DFT results

According to DFT (r2SCAN), RuZrNbN2 [R3m] (-1% uniaxial strain along [0001]) has an atomic volume of 12.4 Å^3/atom.